## CoH6K2Mg (#164)
r2SCAN meta-GGA results
heat of formation: -0.27 eV atom⁻¹

## Ge2OS6Sr2Zn (#113)
DFT (PBEsol) results
heat of formation: -1.30 eV atom⁻¹

## NiSn5Y3 (#189)
r2SCAN+rVV10 results
heat of formation: -0.62 eV atom⁻¹

## IrTiZn2 (#216)
DFT (PBEsol) results
heat of formation: -0.41 eV atom⁻¹